Cd2Hg2Se2STe (space group Pm) by DFT-PBEsol -> VRH shear modulus G 13.92 GPa, aggregate Young's modulus Y (VRH) 38.18 GPa, maximum zone-centre vibrational frequency of the computational cell 245.7 1/cm, energy relative to the composition-weighted average of Cd2Hg2Se3Te and Cd2Hg2S3Te in their Pm forms 1.945 meV atom⁻¹, Poisson's ratio (Hill) 0.372, isotropic aggregate VP 3.175 km s⁻¹
La2B3C (space group Imm2) by DFT (r2SCAN) -> E_f -0.24 eV per atom
AlB2-type TiB2 (space group P6/mmm) by sX-LDA -> density of states within about 0.4 eV of the Fermi energy 0.119 states/eV per atom
Au2HgSnS3Te (space group Cm) by BEEF-vdW -> calculated band-gap energy 0.00 eV
Sn4SSeTe2 (space group R3m, #160), under biaxial strain of +3.6% in the (11-20) plane, other dimensions fixed by optB88-vdW -> average in-plane stress (tensile positive) 2.014 GPa
AlCd8 (space group I4/mmm, #139) by SevenNet-l3i5 (machine-learned potential) -> minimum optical phonon frequency ω_min at the Γ point (imaginary modes negative) 31.43 1/cm
TiRbKF4Cl2 (space group Cm, #8) by DFT-PBEsol -> VRH shear modulus G 8.35 GPa, aggregate Young's modulus Y (VRH) 21.49 GPa, maximum zone-centre vibrational frequency of the computational cell 589.1 1/cm, energy relative to the composition-weighted average of Rb2TiF4Cl2 and K2TiF4Cl2 in their C2/m forms 2.269 meV atom⁻¹, Poisson's ratio (Hill) 0.287, isotropic aggregate VP 3.099 km s⁻¹
AlLuLi2O4 (space group I-42m, #121) by WC (remark: doubtful: it includes the strain energy of another functional's geometry) -> E_f -2.93 eV per atom
GaIn4As5 (space group I-4, #82), in the In4GaP5 lattice by BLYP -> calculated lowest direct bandgap 0.265 eV; vs experimental value: Ga0.2In0.8As (alloy, F-43m): band gap = 0.51 eV (film, 300 K, direct; epitaxial single crystal on (100) GaAs, n = 1e17-1e18 cm-3, electroreflectance)
ZnHg3CdS5 (space group R3m, #160) by hybrid DFT (HSE06) -> V/N 24.6 A^3/atom
Sr2OIBr (space group Ima2, #46) by SevenNet-l3i5+D3(BJ) (machine-learned potential) -> E_f -2.50 eV per atom
Ba2MgPd (space group R3m) by MACE-MPA-0 (machine-learned potential) (remark: without LO-TO splitting) -> maximum zone-center phonon frequency (no LO-TO splitting) 223 1/cm